We ran r2SCAN+rVV10 on acetone adsorbed on Co(0001), with a full layer of H in fcc hollows (not dissociated, surface concentration 1.19E14 cm-2) (remark: at best metastable, as a reacted form is lower in r2SCAN+rVV10) and found that its shortest nonbonded distance from O of the adsorbed species to Co of the substrate surface is 3.35 angstrom.